DFT results

formula	symmetry	functional	remark	stiffness matrix element C33 [GPa]	stiffness matrix element C44 [GPa]	VRH Poisson's ratio
hexagonal Mo2S8TiW	P-6m2	GFN1-xTB (tight binding)	doubtful: it relaxed to a cell whose proportions differ from the given one's by over 8%	82.66	4.37	0.327